First-principles data

crystal & case & method & remark & result \\
\hline
reaction of [TiO(C$_2$O$_4$)(OH)$_2$]²⁻ with C$_2$H$_2$O$_4$ in water to give [Ti(C$_2$O$_4$)$_2$(OH)$_2$]²⁻ and H$_2$O & ligand, in any protonation state: oxalate & PBE0-D3(BJ)/SMD//B3LYP-D4 with 12 explicit outer waters & not checked against measurements, and ωB97M-V/SMD's mean absolute error on binding constants is 1.8 log units & log10 of the equilibrium constant at 25 °C 13.0 \\
the aqueous equilibrium [Sn(OH)4(H2O)2] + H4SiO4 ⇌ [Sn(H3SiO4)(OH)3(H2O)2] + H2O & ligand, in any protonation state: silicate & ωB97M-V/SMD//B3LYP-D4 with 12 explicit outer waters plus a DLPNO-CCSD(T) correction found without them & not checked against measurements, and ωB97M-V/SMD's mean absolute error on binding constants is 1.8 log units & log10 of the equilibrium constant at 25 °C 0.8 \\
the aqueous equilibrium [NbO(OH)3(H2O)2] + HF ⇌ [NbOF(OH)2(H2O)2] + H2O & - & DLPNO-CCSD(T)/CBS//B3LYP-D4 plus ωB97M-V/SMD solvation with no outer waters & not checked against measurements, and ωB97M-V/SMD's mean absolute error on binding constants is 8.1 log units & log10 of the equilibrium constant at 25 °C 9.3 \\
aqueous ligand substitution [MoOCl$_2$(H$_2$O)$_3$] + H⁺ + Cl⁻ → [MoCl$_3$(OH)(H$_2$O)$_2$] + H$_2$O & - & ωB97M-V/SMD//B3LYP-D4 with no outer waters and a literature proton hydration energy & not checked against measurements, and ωB97M-V/SMD's mean absolute error on binding constants is 8.1 log units & log10 of the equilibrium constant at 25 °C 2.0; standard Gibbs energy of reaction at 25 °C -11.4 kJ/mol \\
aqueous-phase ligand exchange between [VO(OH)$_3$] and C$_2$H$_5$NO$_2$ yielding [VO$_2$(C$_2$H$_4$NO$_2$)(H$_2$O)] + H$_2$O & ligand, in any protonation state: glycinate & ωB97M-V/SMD//B3LYP-D4 with 12 explicit outer waters plus a DLPNO-CCSD(T) correction found without them & not checked against measurements, and ωB97M-V/SMD's mean absolute error on binding constants is 1.8 log units; a large T1 diagnostic & log10 of the equilibrium constant at 25 °C 9.2 \\
aqueous-phase ligand exchange between [MoO$_2$(OH)$_2$(H$_2$O)] and C$_6$H$_5$NO$_2$ yielding [MoO$_2$(C$_6$H$_4$NO$_2$)(OH)(H$_2$O)] + H$_2$O & ligand, in any protonation state: picolinate & ωB97M-V/SMD//B3LYP-D4 with no outer waters & not checked against measurements, and ωB97M-V/SMD's mean absolute error on binding constants is 8.1 log units & log10 of the equilibrium constant at 25 °C 5.2; standard Gibbs energy of reaction at 25 °C -29.5 kJ/mol \\
aqueous equilibrium [NbO(O2)(OH)2(H2O)2]⁻ + H2O2 ⇌ [NbO(O2)2(H2O)2]⁻ + 2 H2O & ligand, in any protonation state: peroxide & PBE0-D3(BJ)/SMD//B3LYP-D4 with no outer waters & not checked against measurements, and ωB97M-V/SMD's mean absolute error on binding constants is 8.1 log units & log10 of the equilibrium constant at 25 °C 5.6 \\
aqueous-phase ligand exchange between [Zr(OH)$_4$(H$_2$O)$_2$] and H$_4$SiO$_4$ yielding [Zr(H$_3$SiO$_4$)(OH)$_3$(H$_2$O)$_2$] + H$_2$O & ligand, in any protonation state: silicate & ωB97M-V/SMD//B3LYP-D4 with 12 explicit outer waters plus a DLPNO-CCSD(T) correction found without them & not checked against measurements, and ωB97M-V/SMD's mean absolute error on binding constants is 1.8 log units & log10 of the equilibrium constant at 25 °C 5.2 \\
addition of H⁺ and H$_2$NSO$_3$⁻ to [Hf(OH)$_4$(H$_2$O)$_2$](aq) with loss of H$_2$O to produce [Hf(H$_2$NSO$_3$)(OH)$_3$(H$_2$O)$_2$](aq) & ligand, in any protonation state: sulfamate & PBE0-D3(BJ)/SMD//B3LYP-D4 with 12 explicit outer waters & not checked against measurements, and ωB97M-V/SMD's mean absolute error on binding constants is 1.8 log units & log10 of the equilibrium constant at 25 °C 3.9 \\
the aqueous equilibrium [MoO2(OH)2(H2O)] + C7H6O3 ⇌ [MoO2(C7H5O3)(OH)(H2O)] + H2O & ligand, in any protonation state: salicylate & r2SCAN-D4/SMD//B3LYP-D4 with 12 explicit outer waters & not checked against measurements, and ωB97M-V/SMD's mean absolute error on binding constants is 1.8 log units & log10 of the equilibrium constant at 25 °C 6.0 \\
aqueous equilibrium [TiO(OH)4]²⁻ + Cl⁻ + H⁺ ⇌ [TiO2Cl(OH)]²⁻ + 2 H2O & - & PBE0-D3(BJ)/SMD//B3LYP-D4 with no outer waters and a literature proton hydration energy & not checked against measurements, and ωB97M-V/SMD's mean absolute error on binding constants is 8.1 log units & log10 of the equilibrium constant at 25 °C 12.6 \\
reaction of [MoO$_4$]²⁻ with C$_2$H$_6$O$_2$ in water to give [MoO$_3$(C$_2$H$_4$O$_2$)]²⁻ and H$_2$O & ligand, in any protonation state: ethylene glycol & PBE0-D3(BJ)/SMD//B3LYP-D4 with no outer waters & not checked against measurements, and ωB97M-V/SMD's mean absolute error on binding constants is 8.1 log units & log10 of the equilibrium constant at 25 °C -7.3 \\
the aqueous equilibrium [Hf(OH)4(H2O)2] + NH3 ⇌ [Hf(NH3)(OH)4(H2O)] + H2O & - & PBE0-D3(BJ)/SMD//B3LYP-D4 with no outer waters & not checked against measurements, and ωB97M-V/SMD's mean absolute error on binding constants is 8.1 log units & log10 of the equilibrium constant at 25 °C 3.4 \\
[PtCl5(OH)]2- + Cl- + H+ = [PtCl6]2- + H2O (aqueous) & - & ωB97M-V/SMD//B3LYP-D4 with no outer waters and a literature proton hydration energy & not checked against measurements, and ωB97M-V/SMD's mean absolute error on binding constants is 8.1 log units & log10 of the equilibrium constant at 25 °C 11.2; standard Gibbs energy of reaction at 25 °C -64.2 kJ/mol \\
the aqueous equilibrium [MoO4]²⁻ + HF ⇌ [MoO3F(OH)]²⁻ & - & LC-ωPBE-D3(BJ)/SMD//B3LYP-D4 with no outer waters & not checked against measurements, and ωB97M-V/SMD's mean absolute error on binding constants is 8.1 log units & log10 of the equilibrium constant at 25 °C 1.8 \\
reaction of [RuO(H$_2$O)$_5$]²⁺ with NH$_3$ in water to give [RuO(NH$_3$)(H$_2$O)$_4$]²⁺ and H$_2$O & - & r2SCAN-D4/SMD//B3LYP-D4 with 12 explicit outer waters & not checked against measurements, and ωB97M-V/SMD's mean absolute error on binding constants is 1.8 log units & log10 of the equilibrium constant at 25 °C 8.8 \\
formation of [GeF$_2$(OH)$_2$(H$_2$O)$_2$] from [GeF(OH)$_3$(H$_2$O)] and HF in aqueous solution & - & PBE0-D3(BJ)/SMD//B3LYP-D4 with no outer waters & not checked against measurements, and ωB97M-V/SMD's mean absolute error on binding constants is 8.1 log units & log10 of the equilibrium constant at 25 °C -0.2 \\
the aqueous equilibrium [Ge(OH)4] + H2O2 ⇌ [Ge(HO2)(OH)3(H2O)] & ligand, in any protonation state: peroxide & r2SCAN-D4/SMD//B3LYP-D4 with 12 explicit outer waters & not checked against measurements, and ωB97M-V/SMD's mean absolute error on binding constants is 1.8 log units & log10 of the equilibrium constant at 25 °C -1.4 \\
exchange reaction H$_2$O$_2$ + [B(HO$_2$)(OH)$_3$]⁻ ⇌ H$_2$O + [B(HO$_2$)$_2$(OH)$_2$]⁻ in aq. solution & ligand, in any protonation state: peroxide & PBE0-D3(BJ)/SMD//B3LYP-D4 with 12 explicit outer waters & not checked against measurements, and ωB97M-V/SMD's mean absolute error on binding constants is 1.8 log units & log10 of the equilibrium constant at 25 °C 3.1 \\
aqueous-phase ligand exchange between [WO$_2$(OH)$_2$(H$_2$O)$_2$] and H$_2$O$_2$ yielding [WO(O$_2$)(OH)$_2$(H$_2$O)$_2$] + H$_2$O & ligand, in any protonation state: peroxide & ωB97M-V/C-PCM//B3LYP-D4 with no outer waters & not checked against measurements, and ωB97M-V/SMD's mean absolute error on binding constants is 8.1 log units & log10 of the equilibrium constant at 25 °C 4.2 \\
exchange reaction H$_2$O$_2$ + [Sb(OH)$_6$]⁻ ⇌ H$_2$O + [Sb(HO$_2$)(OH)$_5$]⁻ in aq. solution & ligand, in any protonation state: peroxide & DLPNO-CCSD(T)/CBS//B3LYP-D4 plus ωB97M-V/SMD solvation with no outer waters & not checked against measurements, and ωB97M-V/SMD's mean absolute error on binding constants is 8.1 log units & log10 of the equilibrium constant at 25 °C -0.2 \\
aqueous-phase ligand exchange between [Sb(OH)$_3$] and C$_2$H$_2$O$_4$ yielding [Sb(C$_2$O$_4$)(OH)(H$_2$O)] + H$_2$O & ligand, in any protonation state: oxalate & LC-ωPBE-D3(BJ)/SMD//B3LYP-D4 with no outer waters & not checked against measurements, and ωB97M-V/SMD's mean absolute error on binding constants is 8.1 log units & log10 of the equilibrium constant at 25 °C 5.3 \\
aqueous-phase addition reaction [WO$_4$]²⁻ + C$_6$H$_6$O$_2$ → [WO$_3$(C$_6$H$_4$O$_2$)(H$_2$O)]²⁻ & ligand, in any protonation state: catecholate & ωB97M-V/SMD//B3LYP-D4 with 12 explicit outer waters & not checked against measurements, and ωB97M-V/SMD's mean absolute error on binding constants is 1.8 log units & log10 of the equilibrium constant at 25 °C 4.4; standard Gibbs energy of reaction at 25 °C -24.9 kJ/mol \\
the aqueous equilibrium [Hf(OH)4(H2O)2] + C6H8O7 ⇌ [Hf(C6H5O7)(OH)(H2O)3] + 2 H2O & ligand, in any protonation state: citrate & PBE0-D3(BJ)/SMD//B3LYP-D4 with no outer waters & not checked against measurements, and ωB97M-V/SMD's mean absolute error on binding constants is 8.1 log units & log10 of the equilibrium constant at 25 °C 13.6 \\